{"compound": "NiRh2Sb3", "space_group": "P63/mmc", "method": "r2SCAN+rVV10", "energy of formation [eV/atom]": -0.2}